Crystal & Space group & Theory & Remark & Energy of mixing from CaGa2SiN4 and CaGa2SiP4 in the I-42m structure [meV/atom] \\
\hline
CaGa2SiP3N & Cm & SevenNet-0 (machine-learned potential) & doubtful: the cell and its end members may not have kept one structure & 46.18 \\